DFT results

When Nb11Bi2 (I4/mmm) is calculated with GGA-PBEsol, the formation energy per atom is 0.00 eV atom⁻¹.

We ran r²SCAN on RhNbO4 (I41md) and found that its formation energy per atom is -2.08 eV atom⁻¹.

When P2O5 (Pnma) is calculated with r²SCAN, the formation energy per atom is -2.04 eV atom⁻¹. Experiment gives P4O10 (phase not stated) a formation enthalpy of -720 kcal/mol (298 K, relative to white phosphorus).

We ran r2SCAN+rVV10 on ZrNbWO6(AsO4) (P2) and found that its formation energy per atom is -2.46 eV atom⁻¹.

We ran HSE on As2O5 (P21/c) and found that its formation energy per atom is -1.06 eV atom⁻¹. When As2O5 (P212121) is measured, the formation enthalpy is -220.2 kcal/mol.

We ran r²SCAN on W2MoReC4 (Amm2) and found that its formation energy per atom is -0.13 eV atom⁻¹.

When Ti3Ru3As2P (P-62m) is calculated with r2SCAN+rVV10, the formation energy per atom is -0.92 eV atom⁻¹.

When SrBiO2Br (Pnma) is calculated with HSE06+D3, the formation energy per atom is -2.05 eV atom⁻¹.